Computed values

At the DFT-r2SCAN level, Lu₇Y₈ScO₃₂ (Cm, monoclinic) shows a density of 6.96 g/cm³, an energy above competing phases of 25 meV/atom and a cohesive energy of 6.50 eV/atom.
At the DFT-PBEsol level, YZrRu2 (P4/mmm) shows a net magnetic moment of 0.00 μB/atom.